Crystal & Space group & Case & Method & Remark & Result \\
\hline
MgLaPt & P31m & neutral C interstitial, 27-atom cell & rev-vdW-DF2 & - & average DOS within approximately ±0.4 eV of the Fermi level 0.634 states/eV per atom \\
Sr2MgRhO6 & R-3 & S substituting for O, 1 in 18 & OFR2 & not the ground state & average DOS within approximately ±0.4 eV of the Fermi level 0.436 states/eV per atom; spin polarization near the Fermi level -11.35 %; total spin magnetic moment of the cell 8.705 μB; highest spin moment of any atom 1.305 μB \\
MnFe$_6$CoB$_4$ & Cmm2, orthorhombic & neutral Co-on-Fe antisite (next to 4 B, 1 Co, 7 Fe and 3 Mn), 36-atom supercell & HSE12 & - & average DOS within approximately ±0.4 eV of the Fermi level 0.243 states/eV per atom; spin polarization near the Fermi level -7.71 %; total spin magnetic moment of the cell 63.49 μB; highest spin moment of any atom 3.409 μB \\
Rh2Pt4In7Sn & Pm & - & GGA-PBEsol & - & average DOS within approximately ±0.4 eV of the Fermi level 0.493 states/eV per atom; mixing energy relative to RhPt$_2$Sn$_4$ and RhPt$_2$In$_4$ in the R$\bar{3}$m structure 6.267 meV atom⁻¹ \\
Ta2V3Mo & R-3m & - & r²SCAN & - & average DOS within approximately ±0.4 eV of the Fermi level 0.684 states/eV per atom; mixing energy relative to TaV$_2$ and TaMo$_2$ in the Fd$\bar{3}$m structure -99.75 meV atom⁻¹ \\
Sr2Ni2As2N & C2/m & - & HSE06 & - & average DOS within approximately ±0.4 eV of the Fermi level 0.412 states/eV per atom \\
NbPtGe & P$\bar{6}$m2, hexagonal & neutral Ge-on-Nb antisite, 36-atom supercell & GGA-PBEsol & - & average DOS within approximately ±0.4 eV of the Fermi level 0.610 states/eV per atom \\
A15 Ti$_3$Pt & - & - & r2SCAN+SOC & - & average DOS within approximately ±0.4 eV of the Fermi level 1.159 states/eV per atom \\
C11b Ti$_2$Pd & - & As replacing Pd, 1 out of 9 & GGA-PBEsol & - & average DOS within approximately ±0.4 eV of the Fermi level 0.827 states/eV per atom \\
CdPtRh$_2$O$_6$ & Cmmm, orthorhombic & - & WC & - & average DOS within approximately ±0.4 eV of the Fermi level 0.635 states/eV per atom \\
Ta$_2$W$_3$S$_5$Se$_5$ & Cm, monoclinic & - & HLE17 & - & average DOS within approximately ±0.4 eV of the Fermi level 0.267 states/eV per atom \\
Nb5S2 & P-1 & - & r²SCAN & - & average DOS within approximately ±0.4 eV of the Fermi level 0.668 states/eV per atom \\